{"compound": "NaOH·2H2O", "space_group": "P4mm", "method": "r2SCAN+rVV10", "V/N [Å3/atom]": 8}